We ran HSE06+rVV10 on r2SCAN+rVV10 geometries on one In atom adsorbed on 6% biaxially tensile-strained free-standing pristine monolayer 1H-WSe2 (remark: not checked against measurements) and found that its ΔE‡ for passage through the sheet, relative to the landing site is 2.38 eV.
We ran rev-vdW-DF2 on r2SCAN+rVV10 geometries on one Zr atom on free-standing monolayer 1H-MoTe2 with two Te vacancies, one in each face and as close as they can be (remark: not checked against measurements; a trap on the path costs more to leave; leaving the opening costs more) and found that its ΔE‡ for passage through the sheet, relative to the landing site is 0.91 eV.
When lone strontium adatom on suspended monolayer 1H-MoSe2 with one oxygen dopant replacing an Se atom of the upper face is calculated with HSE06+rVV10 on r2SCAN+rVV10 geometries (remark: not checked against measurements; assumes that the spin changes freely), the penetration barrier from above, relative to the landing site is 4.91 eV and the through-sheet diffusion barrier from below, starting at the landing site is 3.72 eV.